Zn<sub>2</sub>LiNaK<sub>2</sub>O<sub>4</sub> (Cm, No. 8) was studied in HSE, where its theoretical smallest direct gap equals 3.327 eV.